tantalum(V) oxide (Pmmn), (010) surface plane, 13.0 Å film by PBEsol -> distance between the film's outermost nuclei 10.98 Å, shortest distance between two atoms 1.876 Å
Na2HCl (R-3m), (11-20) surface plane, 7.4 Å film by PBEsol -> distance between the film's outermost nuclei 6.244 Å, shortest distance between two atoms 2.240 Å